CdSnSiO5 (C2/c), substitutional gallium on the silicon site, 1 in 4; r2SCAN meta-GGA; net spin moment of the cell: 1 μB; largest spin moment on one atom: 0.253 μB
Zr2Sn2S5Se3 (P3m1), substitutional phosphorus on the sulfur site (site 4 of 5), 1 in 20; r²SCAN+D3(BJ); net spin moment of the cell: 1 μB; largest spin moment on one atom: 0.389 μB
Y3ScO6 (R-3), substitutional vanadium on the scandium site (site 1 of 2), 1 in 4; r²SCAN+rVV10; net spin moment of the cell: 2 μB; largest spin moment on one atom: 1.607 μB
B-Nb2O5, substitutional selenium on the niobium site, 1 in 8; r2SCAN meta-GGA; net spin moment of the cell: 1 μB; largest spin moment on one atom: 0.148 μB
Pb6CdTe7 (I4/mmm), substitutional silver on the lead site (site 2 of 3), 1 in 12; r2SCAN meta-GGA (remark: doubtful: the moment doesn't fit the electron count, so bands are partly filled on this k-mesh); net spin moment of the cell: 0.642 μB; largest spin moment on one atom: 0.164 μB
monoclinic ZnWO4, substitutional titanium on the tungsten site, 1 in 4; DFT (PBEsol) (remark: doubtful: the moment doesn't fit the electron count, so bands are partly filled on this k-mesh); net spin moment of the cell: 1.892 μB; largest spin moment on one atom: 0.260 μB
YCuPbS3 (Pnma), substitutional antimony on the lead site, 1 in 8; PBEsol0; net spin moment of the cell: 1 μB; largest spin moment on one atom: 0.546 μB
YMnCo4 (F-43m), neutral cobalt antisite on the yttrium site, 24-atom cell; r2SCAN meta-GGA (remark: doubtful); net spin moment of the cell: 43.34 μB
BSe, Si substituting for B in a sheet, 1 in 32; DFT (PBEsol) (remark: doubtful: the moment doesn't fit the electron count, so bands are partly filled on this k-mesh); net spin moment of the cell: 0.588 μB; largest spin moment on one atom: 0.033 μB
huanzalaite (MgWO4), substitutional rhenium on the magnesium site, 1 in 4; DFT (PBEsol); net spin moment of the cell: 1 μB; largest spin moment on one atom: 0.561 μB
orthorhombic BeSiN2 (Pna2_1), substitutional bismuth on the silicon site, 1 in 16; r²SCAN+D3(BJ)-ATM (remark: doubtful: the cell isn't fully relaxed); net spin moment of the cell: 1 μB; largest spin moment on one atom: 0.193 μB
Cd2Hg3ZnS6 (P3m1), substitutional arsenic on the sulfur site (site 5 of 6), 1 in 24; DFT-LDA (remark: doubtful: the moment doesn't fit the electron count, so bands are partly filled on this k-mesh); net spin moment of the cell: 0.652 μB; largest spin moment on one atom: 0.287 μB
ADP (H6PNO4) (I-42d), substitutional germanium on the phosphorus site, 1 in 4; mBEEF; net spin moment of the cell: 1 μB
FrRb2Br3 (P-3m1), neutral francium vacancy, 24-atom cell; DD-RSH-CAM; net spin moment of the cell: 1 μB; largest spin moment on one atom: 0.160 μB
Li2CaHfF8 (I-4), substitutional zinc on the lithium site (site 2 of 2), 1 in 4; DFT-LDA (remark: doubtful); net spin moment of the cell: 0.000 μB; largest spin moment on one atom: 0.000 μB
Ga6PAs5 (P31m), neutral gallium vacancy (site 3 of 3), 36-atom cell; DFT-LDA (remark: doubtful); net spin moment of the cell: 0.185 μB; largest spin moment on one atom: 0.055 μB
SrGa2B2O7 (Cmcm), neutral Ga interstitial, 48-atom cell; MS1; net spin moment of the cell: 1 μB; largest spin moment on one atom: 0.255 μB
Sr2SiO4 (Fddd), substitutional gallium on the silicon site, 1 in 6; DFT (PBEsol); net spin moment of the cell: 0.969 μB; largest spin moment on one atom: 0.099 μB
TiNi9Zn2 (P4/mmm), neutral Zn vacancy, 48-atom cell; vdW-DF2 (remark: doubtful); net spin moment of the cell: 9.768 μB
Tl2MoO4 (C2), substitutional vanadium on the molybdenum site, 1 in 4; r²SCAN+rVV10; net spin moment of the cell: 1 μB; largest spin moment on one atom: 0.244 μB
CsCeCdSe3 (Cmcm), I substituting for Se (4-fold site), 1 in 18; B3LYP; net spin moment of the cell: 7 μB; largest spin moment on one atom: 1.001 μB
Mg2Cd2SeTe3 (R3m), substitutional vanadium on the cadmium site (next to 4 Te), 1 in 8; WC; net spin moment of the cell: 2.911 μB; largest spin moment on one atom: 2.877 μB
delafossite LaCuO2, substitutional europium on the lanthanum site, 25% Eu; r2SCAN meta-GGA; net spin moment of the cell: 6 μB; largest spin moment on one atom: 6.168 μB
antifluorite Li2O, substitutional iron on the lithium site, 1 in 32; r2SCAN meta-GGA; net spin moment of the cell: 3 μB; largest spin moment on one atom: 2.478 μB